Computed values

amorphous La<sub>2</sub>Si<sub>2</sub>O<sub>7</sub> network, one Ar atom, at one cell's bottleneck, in a ring of 4 La, 1 Si and 5 O atoms, centred 1.68 Å from the nearest atom of the undisturbed glass, closest contact Ar to O 2.60 Å | transition-state theory on r2SCAN+rVV10 (remark: not checked against measurements; a learned potential made the glass; bonds of the glass change; one of the path's saddles is unconfirmed, so the barrier may be too low; uncertain by an order of magnitude or more; a real film may be far more permeable) | log10 of the permeability in mol/(m s Pa) (that cell's, dilute gas, 25 °C) -54.6 | log10 of the permeability in mol/(m s Pa) (that cell's, dilute gas, 200 °C) -39.6 | log10 of the permeability in mol/(m s Pa) (that cell's, dilute gas, 400 °C) -32.0 | log10 of the permeability in mol/(m s Pa) (that cell's, dilute gas, 900 °C) -24.2
hydroxyl-covered (0001) face of alpha-Al<sub>2</sub>O<sub>3</sub> with 15.3 bridged OH groups/nm², band of the antisymmetric Ru-C stretch of C bonded to O and Ru (mixed with the skeletal bend at Ru bonded to six C and O; rock of CH3 bonded to C; the lower in wavenumber of 2 such; one mode per cell) at the reacting site after the step Ru(dmbd)(CO)3 → Ru(dmbd)(CO)2* + CO (dmbd = 2,3-dimethylbutadiene), slab model with a cell area of 1.4 nm² | r2SCAN+rVV10 (remark: not checked against measurements; the product may have lower forms) | infrared intensity (per cell, field normal to the surface) 0.2 km/mol
cubic Y<sub>2</sub>O<sub>3</sub> [#206], chlorine-on-oxygen substitution (Cl<sub>O</sub>), charge 0, spin 1/2, about C1 symmetry, nucleus: Y with 6 O at 2.23 to 2.37 Å, 3.54 Å from the atom with the most spin | HSE06 | net spin on the atom (in its Voronoi cell) 0.140 electrons | net s spin on the atom (in its PAW sphere) 0.006 electrons | net p spin on the atom (in its PAW sphere) 0.023 electrons | net d spin on the atom (in its PAW sphere) 0.068 electrons | net f spin on the atom (in its PAW sphere) 0.004 electrons
4H-SiC [#186], tantalum-on-carbon substitution (Ta<sub>C</sub>), polytype 4H, site C(k), defect charge +2, unpaired electrons: 1, Ta off-site after relaxation | r2SCAN | distance from Ta to C (the nearest C among the neighbors of Ta and of its starting site) 2.31 Å | stretching force constant between Ta and C (the nearest C among the neighbors of Ta and of its starting site) 8.1 eV/Å² | distance from Ta to Si (the 2 nearest Si among the neighbors of Ta and of its starting site) 2.33 Å | stretching force constant between Ta and Si (the 2 nearest Si among the neighbors of Ta and of its starting site) 17.0 eV/Å² | distance from Ta to Si (the 3rd nearest Si among the neighbors of Ta and of its starting site) 2.38 Å | stretching force constant between Ta and Si (the 3rd nearest Si among the neighbors of Ta and of its starting site) 11.9 eV/Å²
β-Ga<sub>2</sub>O<sub>3</sub>, magnesium-sulfur pair (Mg<sub>Ga</sub>–S<sub>O</sub>), charge 0, spin 1/2, on the O site with 3 Ga at a mean 1.91 Å and the Ga site with 6 O at a mean 2.00 Å, about C1 symmetry, nucleus: Ga with 6 O at 1.92 to 2.07 Å, 3.19 Å from the atom with the most spin | HSE06 (remark: this charge is never the stable one; the isotropic part lacks core polarization) | isotropic ⁶⁹Ga hyperfine coupling a -22.1 MHz | axial ⁶⁹Ga hyperfine coupling b (A∥ = a + 2b) -0.40 MHz
Ir [#225], O-S pair (both atoms off-center substitutionals on Ir sites), 108-site cell, pair separation 2.82 Å (lattice sites 2.72 Å apart), no host neighbours in common, CN(O–Ir) = 3, CN(S–Ir) = 4 | RPBE on rescaled r2SCAN geometries (remark: the same calculation in r2SCAN missed its lab check on indium's pairs in Cu and Ag; may include binding to the vacancies beside the guests) | binding energy (positive if they attract) 0.790 eV
amorphous indium gallium zinc oxide with an atomic ratio of In:Ga:Zn = 1:3:6, O atom (bonded to 3 Zn; 3.79 Å from the defect) at interstitial H (charge +1; as a hydroxyl; nearest metals Zn at 2.2 Å, Zn at 2.4 Å, Ga at 2.4 Å, In at 2.7 Å and Zn at 2.8 Å) | r2SCAN (remark: such values missed their lab check; a learned potential made the glass) | quadrupole coupling C_Q of ¹⁷O 2.10 MHz | field-gradient asymmetry η 0.22
model 4 of the polar SiO<sub>2</sub>/4H-SiC interfaces, added O atom (bonded to 3 Si at 1.78 to 1.85 Å; 1.5 Å into the 4H-SiC from the interface at the Si face (0001) of 4H-SiC) at a regular C-C bond with added O (charge +2; 0.9 Å into the 4H-SiC from the interface at the Si face (0001) of 4H-SiC) in a stack | HSE06 (remark: one small model of the interface; atoms move off their sites; the passivant doesn't stay bonded at the defect; a bond of the stack has broken; the named bond stays whole, and another breaks) | intrinsic-atomic-orbital (IAO) charge of O (ground state) -0.80 e
HfO2 [Pca21], Sc on Hf's site next to a vacancy of O, charge +2, spin 1/2, on the O site with 3 Hf at a mean 2.10 Å, about C1 symmetry, nucleus: O with 3 Hf at 2.03 to 2.26 Å, 2.54 Å from the atom with the most spin | HSE06 (remark: the electron may be partly the host's own) | principal ¹⁷O hyperfine value (smallest in size) 1.40 MHz | principal ¹⁷O hyperfine value (middle in size) 1.76 MHz | principal ¹⁷O hyperfine value (largest in size) -53.9 MHz | core-polarization part of the isotropic ¹⁷O hyperfine coupling 15.7 MHz
hydroxylated rutile-SnO<sub>2</sub>(110) carrying 4.7 terminal OH nm⁻² and 4.7 bridging OH nm⁻², reaction O-Ga(NMe2)2* + H2O → O-Ga(NMe2)(OH)* + HNMe2 (co-reactant's ligand exchange; following O-H* + Ga(NMe2)3 → O-Ga(NMe2)2* + HNMe2; the grafted Ga is bonded to one O and one OH of the surface), 1.29 nm² simulation cell | rev-vdW-DF2//r2SCAN+rVV10 (remark: r2SCAN+rVV10 missed its lab check on barriers; a barrierless path may exist; sensitive to the slab's thickness; the path ends above the lowest product, and the step's own rise may be far lower; the reference surface relaxed to a lower form; the starting surface has a lower form; the surface rearranged as it relaxed) | overall barrier (largest rise from any state to a later one, desorption included) 1.81 eV
CH<sub>2</sub>(ads) on Rh(111) (1.9 CH3C5H4/nm² preadsorbed), periodic surface cell of 1.57 square nanometres | rev-vdW-DF2 (remark: this method missed its lab check on clean surfaces; the clean surface's cell may differ in width) | change in adsorption energy from the clean surface (positive if weaker) 0.10 eV
clean Ge(100)-p(2×2) with buckled dimers, F atom (in F4W; bonded to W; F-W 1.84 Å; one of 2 alike) of the adsorbed product of the step WF5* → WF4* + F* (earlier: WF6 dissociates at its bond to F), 0.78 nm⁻² coverage | r2SCAN+rVV10 (remark: the product may have lower forms) | height above the adsorbate-free surface's top heavy atom 2.7 Å
GaN, interstitial oxygen atom (O<sub>i</sub>), charge -2, C3v symmetry, local vibrational mode: the 2nd highest of 3 found about its light atoms, in a phonon gap | r2SCAN (remark: its lab check passed, but had no case like this) | harmonic wavenumber 437 cm-1 | harmonic wavenumber (¹⁸O in place of ¹⁶O at the defect's O) 426 cm-1
amorphous indium gallium zinc oxide with an atomic ratio of In:Ga:Zn = 3:2:1, In atom (bonded to 5 O; to 6 O without the defect; 3.81 Å from the defect) at interstitial H (charge -1; as a hydroxyl; nearest metals Ga at 2.3 Å, Zn at 2.6 Å, In at 2.7 Å, Ga at 2.7 Å and Ga at 3.0 Å) | r2SCAN (remark: such values missed their lab check, which had only other elements; a learned potential made the glass; it may ionize in a larger cell; metals trap two of the electrons, and in HSE06 such forms are almost never as stable as charge +1) | quadrupole coupling C_Q of ¹¹⁵In 131 MHz | field-gradient asymmetry η 0.76
Si dangling bond (backed by three O) with added F near the interface of SiO2 on Si0.5Ge0.5(001) strained to Si, at a depth of 3.2 Å in amorphous SiO<sub>2</sub> from interface 2 | r2SCAN (remark: one site in one model; the site was built around H, so may be tight; a lower structure may be missing; not checked against measurements) | binding energy (positive if bound) relative to a free F atom (charge 0 before and after) 7.04 eV | binding energy (positive if bound) relative to a free F atom (Fermi level at the VBM of Si0.5Ge0.5) 7.04 eV | binding energy (positive if bound) relative to a free F atom (Fermi level at mid-gap of Si0.5Ge0.5) 7.04 eV | binding energy (positive if bound) relative to a free F atom (Fermi level at the CBM of Si0.5Ge0.5) 7.04 eV
Pt [Fm-3m], solute Fe on the (111) surface, unreconstructed, with the B step (close-packed, with a triangular microfacet), on the vicinal (332) surface with terraces 12.8 Å wide, one Fe per 8.3 Å of step, with Fe in place of a step-edge Pt atom | RPBE on rescaled PBEsol geometries | magnetic moment of Fe 3.4 μB
AlN, calcium-germanium pair (Ca<sub>Al</sub>–Ge<sub>Al</sub>), ground-state configuration in each charge state | DD-r2SCAN (remark: the pair may not be bound; not checked against measurements) | transition level above valence band (0/-2) 5.71 eV | pressure coefficient of the transition level's height above the valence band (0/-2) 29 meV/GPa | pressure coefficient of the transition level's depth below the conduction band (0/-2) 15 meV/GPa
amorphous gallium zinc oxide with an atomic Ga:Zn ratio of 1:1, Ga atom (bonded to 4 O; 3.36 Å from the defect) at an O vacancy (charge +2; the missing O was bonded to 2 Ga and 1 Zn; nearest metals Ga at 1.7 Å, Ga at 2.0 Å, Zn at 2.3 Å, Ga at 2.6 Å and Ga at 2.7 Å) | LAK on r2SCAN geometries (remark: such values missed their lab check; a learned potential made the glass) | quadrupole coupling C_Q of ⁷¹Ga -24.3 MHz
fluorite CaF<sub>2</sub>, interstitial chromium atom (Cr<sub>i</sub>), using elemental reference phases for the atomic chemical potentials | HSE06 (remark: a lower state may be missing; a hybrid suits this metal reservoir poorly; not checked against measurements) | formation energy with Fermi level at valence band top (charge -3) 32.62 eV | formation energy with Fermi level at valence band top (charge -4) 42.04 eV
gaseous AlMe2(SH), name: dimethyl(sulfanyl)aluminium | G0W0@ωB97X-D3(BJ)//ωB97X-D3(BJ) (remark: not checked against measurements) | binding energy of occupied level 2 (counted from the highest, with levels of like energy grouped) 10.4 eV | binding energy of occupied level 3 (counted from the highest, with levels of like energy grouped) 10.7 eV | binding energy of occupied level 4 (counted from the highest, with levels of like energy grouped) 13.0 eV | binding energy of occupied level 5 (counted from the highest, with levels of like energy grouped) 14.0 eV | binding energy of occupied level 6 (counted from the highest, with levels of like energy grouped) 14.2 eV | binding energy of occupied level 7 (counted from the highest, with levels of like energy grouped) 14.4 eV
gas-phase reaction ZrCl3(O2CH) → ZrCl3 + O2CH | a collision-limit estimate on CCSD(T)//PBE0-D3(BJ) (remark: not checked against measurements; a large T1 diagnostic; the program warned about an electronic state) | log10 of an upper bound on the high-pressure rate constant in s⁻¹ (200 °C) -38.2 | log10 of an upper bound on the high-pressure rate constant in s⁻¹ (300 °C) -28.3 | log10 of an upper bound on the high-pressure rate constant in s⁻¹ (400 °C) -21.3
SF<sub>6</sub> adsorbed at the hydroxylated (111) facet of bixbyite-structured In<sub>2</sub>O<sub>3</sub> bearing 3.4 bridging OH groups per nm², molecular adsorption, coverage 0.56 nm⁻² | ωB97M-V//r2SCAN+rVV10 (remark: not checked against measurements) | adsorption energy (negative if bound) -0.40 eV
B<sub>2</sub>H<sub>6</sub>/θ-TaN(0001) with a full monolayer of NH on the next-layer N positions, molecular adsorption, coverage 1.12 nm⁻² | r2SCAN+rVV10 (remark: not checked against measurements; an idealized termination) | adsorption energy (negative if bound) -0.31 eV
Mo–N bond cleavage in MoO<sub>2</sub>(OH)-NHMoO<sub>2</sub>OH (a cluster model of an oxidized molybdenum nitride surface) by HF in aqueous solution, 3 additional explicit H₂O, etchant at 1 mol L⁻¹, path starting with binding of the new group at the metal center | ωB97M-V/SMD//B3LYP-D4 (remark: this method missed its lab check; includes the metal's uptake of water; the metal may hold too few waters; forms with a further bridge, which can be much lower, were left out) | Gibbs energy of the reactant complex relative to the separated reactants (25 °C) -3.7 kJ/mol | Gibbs energy of the first transition state relative to the separated reactants (Mo-F forms and H transfer, 25 °C) 1.9 kJ/mol | Gibbs energy of the intermediate relative to the separated reactants (with the bond whole and a new group other than water on the metal, 25 °C) -40.2 kJ/mol | Gibbs energy of the second transition state relative to the separated reactants (Mo-N breaks, 25 °C) -19.5 kJ/mol | Gibbs energy of the product complex relative to the separated reactants (25 °C) -90.7 kJ/mol